DFT results

rhombohedral ordered Rb0.5K0.5H (R-3m, #166), Ba atom occupying a K lattice site (BaK), 1 in 7 / DFT (PBE) (remark: doubtful) / total spin magnetic moment of the cell 0.480 μB / largest atomic spin magnetic moment 0.027 μB
tetragonal iron hemiboride (I4/mcm, #140), neutral B antisite on the Fe site (BFe), 24-atom cell, Fe-rich / MACE-MPA-0 (machine-learned potential) / ΔEf 2.5 eV
trigonal MoSi2C3 (P3m1, #156), neutral Cu at an interstitial site (Cu_i), 24-atom cell, from the pure elements / PET-OMat-S (machine-learned potential) / ΔEf 2.8 eV
rhombohedral ordered Cd0.2Zn0.8S0.8Se0.2 (R3m, #160) / PET-MAD-S 1.6 (machine-learned potential) / modulus of rigidity (Hill average) 27.61 GPa / Young's modulus E in the Hill approximation 72.90 GPa / single-crystal elastic constant C11 109.9 GPa / single-crystal elastic constant C12 46.51 GPa / single-crystal elastic constant C13 42.27 GPa / single-crystal elastic constant C33 126.8 GPa